Simulation summary

| Compound | Functional | Electronic DOS in a window of about ±0.2 eV centered on the Fermi energy [states/eV per atom] |
|---|---|---|
| MAX-phase GaTa2C | r²SCAN+rVV10 | 0.357 |